* TaZr4TiN6 in P4mm: DFT-PBEsol lowest optical-branch frequency at the BZ center (negative for an imaginary mode) 82.18 cm^-1
* RhNaF6 in R-3: DFT-r2SCAN lowest optical-branch frequency at the BZ center (negative for an imaginary mode) -857.0 cm^-1
* rock-salt gallium telluride, ε_biax = +1.5% in the (001) plane: DFT-HSE06 lowest optical-branch frequency at the BZ center (negative for an imaginary mode) 35.40 cm^-1
* MnNi5 in Cmmm: DFT-HSE06 lowest optical-branch frequency at the BZ center (negative for an imaginary mode) 135.2 cm^-1
* CdPb4STe4 in R-3m: DFT-HSE06 lowest optical-branch frequency at the BZ center (negative for an imaginary mode) 23.18 cm^-1
* InSc3O in Pmmm: MACE-MPA-0 (machine-learned potential) lowest optical-branch frequency at the BZ center (negative for an imaginary mode) 104.8 cm^-1
* CuPt-ordered AlGaAs2, at a pressure of 0.5 GPa: DFT-r2SCAN lowest optical-branch frequency at the BZ center (negative for an imaginary mode) 69.17 cm^-1, directionally averaged lattice thermal conductivity κL at 300 K 43.78 W/m-K, κph(300 K) perpendicular to the c axis 45.94 W/m-K, c-axis lattice thermal conductivity at 300 K 39.45 W/m-K, average lattice thermal conductivity of the isotopically pure crystal at 300 K 44.59 W/m-K [lab value: Al0.5Ga0.5As (alloy, F-43m) at ambient pressure: thermal conductivity = 11 W/(m K) (alloy)]
* Bi2Mn2Eu in P-3m1: PET-OMat-S (machine-learned potential) (remark: not the ground state) lowest optical-branch frequency at the BZ center (negative for an imaginary mode) 36.05 cm^-1
* CuGeP2 in I-42d, ε_biax = +1% in the (001) plane: DFT-PBEsol lowest optical-branch frequency at the BZ center (negative for an imaginary mode) 97.19 cm^-1
* ZrTiS6 in Pm: PET-OMat-S+D3(BJ) (machine-learned potential) lowest optical-branch frequency at the BZ center (negative for an imaginary mode) 71.43 cm^-1
* GaRh3CaGe in P-6m2: PET-OMAD-S (machine-learned potential) lowest optical-branch frequency at the BZ center (negative for an imaginary mode) 62.49 cm^-1
* FeAlH6 in R-3: PET-OMat-S (machine-learned potential) lowest optical-branch frequency at the BZ center (negative for an imaginary mode) 131.5 cm^-1